DFT results

| crystal | space group | theory | net magnetization [μB/atom] |
|---|---|---|---|
| TaNbMnB4 | Imm2 | DFT-r2SCAN | 0.36 |